First-principles data

La2NiSi2 (C2/m, No. 12), non-spin-polarized; DFT-r2SCAN; mass per unit volume: 5.81 g/cm^3; atomisation energy per atom: 5.13 eV/atom; density of states at the Fermi energy: 0.438 per eV per atom